Calculated properties

According to DFT (r2SCAN), the half-Heusler TaRhSn (331) surface (half a layer of Ta termination above Rh, from the bulk band edges) has an ionization potential of 5.14 eV.